DFT results

At the DFT-LDA level, CaAlAg4 [F-43m] shows a calculated band gap Eg of 0.0 eV.
At the GW (G₀W₀@r²SCAN) level, ordered Mg0.25Cd0.75Se0.75Te0.25 [P3m1] shows a calculated band gap Eg of 1.4 eV.